Calculations on MgScAg4 [F-43m] with DFT-LDA yield a density of states within about 0.4 eV of the Fermi energy of 0.568 states/eV per atom. Calculations on Ba$_{2}$ZrNbO$_{6}$ [Fm-3m, No. 225] (external pressure of 4 GPa) with HSE06 hybrid DFT yield a density of states within about 0.2 eV of the Fermi energy of 0.188 states/eV per atom. Calculations on ZrSn$_{2}$S$_{2}$Se$_{4}$ [P3m1, No. 156] (+2.4% axial strain in the [0001] direction) with rVV10 yield a min. optical phonon freq. at Γ (imag. as negative) of 16.93 cm-1. Calculations on PtMn$_{3}$B$_{2}$ [Fmm2, No. 42] with r2SCAN meta-GGA yield an E$_{form}$ of -0.25 eV/atom.